Computed values

SiH₃CH₃ on the Ni/Si-terminated (111) surface of NiSi at an initial CO coverage of 8.6 nm⁻², periodic surface cell of 1.16 square nanometres; rev-vdW-DF2 (remark: the surface itself rearranges); internal C-H bond length of the adsorbate 1.10 angstrom; internal C-Si bond length of the adsorbate 1.87 angstrom; longest Si-H bond length in the adsorbate 1.51 angstrom
bare α-Al2O3(0001), reaction SiH4 → SiH3* + H* (dissociative adsorption), computational cell spanning 1.37 nm^2; transition-state theory on r2SCAN+rVV10 (remark: this method missed its lab check on barriers; other bonds change too); log10(k/s⁻¹) from the adsorbed state at 300 °C 8.9; log10(k/s⁻¹) from the adsorbed state at 400 °C 9.3
S substituted for Co in the [11̄0]-tilt Σ9 (221) symmetric grain boundary of fluorite CoSi₂, Co substitutional site, 1.4 Å off the boundary plane, 1 solute/1.27 nm²; r2SCAN (remark: not checked against measurements); solute binding energy relative to a substitutional site in bulk CoSi₂, negative if bound 0.39 eV
amorphous In-Ga-Zn oxide (In:Ga:Zn = 2:1:2), O atom (bonded to 2 In and 2 Zn; 2.93 Å from the defect) at interstitial H (charge -1; as a hydroxyl; nearest metals In at 2.6 Å, Zn at 2.6 Å, Zn at 2.6 Å, In at 2.7 Å and In at 2.8 Å); r2SCAN (remark: not checked against measurements; a learned potential made the glass; it may ionize in a larger cell; metals trap two of the electrons, and in HSE06 such forms are almost never as stable as charge +1; without the cell's charged background, about 0.2 eV higher per unit of positive charge; with the core hole its sign may differ); initial-state contribution to the O 1s binding energy shift from the average over O atoms in the defect-free film -0.12 eV; initial-state O 1s core-level binding energy shift relative to the same atom in the defect-free structure -0.20 eV
hexagonal La₂O₃ (P3̄m1), F substitutional on O neighboring a Zr substitutional on La (F_O–Zr_La), charge +1, spin 1/2, on the O site with 6 La at a mean 2.73 Å, about C1 symmetry, nucleus: La with 7 O at 2.31 to 2.80 Å, 3.73 Å from the atom with the most spin; HSE06; Voronoi atomic spin population ρ 0.008 electrons; s-orbital spin population in the atom's PAW sphere 0.001 electrons; d-projected spin magnetization within the atom's PAW sphere 0.004 electrons; f-projected spin magnetization within the atom's PAW sphere 0.002 electrons
Si(110), with one H on each top Si atom, etch step I2(g) → I (on a further Si) + I (on a further Si), with the surface's Si-Si parted, and Si-H formed (the first reaction of I2 near the Si-Si back bond of (*Si)(*SiH)2SiI), 1.25 nm² cell; RPBE//r2SCAN+rVV10 (remark: not checked against measurements); energy change on adsorption of the intact reactant (negative if bound) -0.02 eV; energy of the product state with respect to the non-interacting reactants 1.56 eV
a free-standing (101) film of 6 cation layers cut from tetragonal (P42/nmc) HfO2, indexed on a 3.6 × 3.6 × 5.2 Å cell, bare, doped with 1 Y for Hf and 1 interstitial H per 45 Å² cell, dopants in the second cation layer; r2SCAN+rVV10 (remark: not checked against measurements; the doped film is only metastable); average change in bond vectors upon doping, cation layer 1 counted from the surface near the dopants 0.57 angstrom; average change in bond vectors upon doping, cation layer 2 counted from the surface near the dopants 0.37 angstrom; average change in bond vectors upon doping, cation layer 3 counted from the surface near the dopants 0.12 angstrom; average change in bond vectors upon doping, cation layer 4 counted from the surface near the dopants 0.04 angstrom; average change in bond vectors upon doping, cation layer 5 counted from the surface near the dopants 0.01 angstrom; average change in bond vectors upon doping, cation layer 6 counted from the surface near the dopants 0.01 angstrom
β-N₄Si₃, Ir interstitial (Irᵢ), charge -2, spin 1/2, about C3h symmetry, nucleus: N with 3 Si at 1.71 to 1.78 Å, 2.98 Å from the atom with the most spin, mean of 6 alike; HSE06 (remark: this charge is never the stable one); a_iso(¹⁴N) 6.45 MHz; ¹⁴N anisotropic hyperfine constant b (A∥ = a + 2b) 1.74 MHz; CQ(¹⁴N) -2.17 MHz; electric field gradient asymmetry parameter 0.04; Voronoi atomic spin population ρ 0.037 electrons; s-orbital spin population in the atom's PAW sphere 0.002 electrons